DFT (PBEsol) gives the (010) surface plane of AgCu2Ni (P2_1/m, no. 11) (5.3-Å-thick slab) a mean nearest-neighbour distance of 2.435 Å, a film thickness (nucleus to nucleus) of 4.333 Å and a shortest interatomic distance of 2.349 Å. DFT (PBE) predicts that the (11-20) surface of PdNi2 (P-3m1) (6.6 Å film) has a mean nearest-neighbour distance of 2.442 Å, a film thickness (nucleus to nucleus) of 5.492 Å and a shortest interatomic distance of 2.372 Å. DFT (PBE) predicts that the (010) surface plane of AuCuSn8 (C222, no. 21) (17.7-Å-thick slab) has a mean nearest-neighbour distance of 2.792 Å, a film thickness (nucleus to nucleus) of 14.59 Å and a shortest interatomic distance of 2.729 Å. DFT (PBE) gives the (100) surface plane of CuNaO2 (C2/m, no. 12) (5.7-Å-thick slab) a mean nearest-neighbour distance of 1.976 Å, a film thickness (nucleus to nucleus) of 3.499 Å and a shortest interatomic distance of 1.852 Å. DFT (PBE) gives the (110) surface plane of rock-salt PSc (Fm-3m, no. 225) (11.3-Å-thick slab) a mean nearest-neighbour distance of 2.602 Å, a film thickness (nucleus to nucleus) of 9.599 Å and a shortest interatomic distance of 2.525 Å. rev-vdW-DF2 gives a sheet of orthorhombic GeSe (3 monolayers) a mean nearest-neighbour distance of 2.568 Å, a height difference Δz between the highest and lowest atoms of 13.67 Å and an average spacing between neighboring layers of 5.524 Å. DFT (PBEsol) predicts that the (10-10) surface plane of MoPZr (P-62m, no. 189) (17.9-Å-thick slab) has a mean nearest-neighbour distance of 2.554 Å, a film thickness (nucleus to nucleus) of 16.43 Å and a shortest interatomic distance of 2.412 Å. DFT-LDA predicts that a (100) film of MnO2 (approximately 9 Å thick, with Se on the outermost O sites) has a mean nearest-neighbour distance of 1.927 Å, a height difference Δz between the highest and lowest atoms of 9.820 Å and a minimum distance d_min from a substitution site to any atom in the rest of the slab of 2.379 Å. DFT (PBEsol) gives the (010) surface plane of InN2Sc (C2/m, no. 12) (4.9-Å-thick slab) a mean nearest-neighbour distance of 2.184 Å, a film thickness (nucleus to nucleus) of 3.331 Å and a shortest interatomic distance of 2.042 Å. DFT (PBEsol) gives the (11-20) surface of WC-type NbN (P-6m2) (7.3 Å film) a mean nearest-neighbour distance of 2.130 Å, a film thickness (nucleus to nucleus) of 5.681 Å and a shortest interatomic distance of 2.041 Å. DFT (PBE) gives the (11-20) surface of MgZnO2 (P3m1) (6.6 Å film) a mean nearest-neighbour distance of 1.928 Å, a film thickness (nucleus to nucleus) of 5.037 Å and a shortest interatomic distance of 1.888 Å. PBE+D3(BJ) predicts that a sheet of ZrMoSe4 (Cm) (2 layers) has a mean nearest-neighbour distance of 2.579 Å, a height difference Δz between the highest and lowest atoms of 9.752 Å and an average spacing between neighboring layers of 6.239 Å.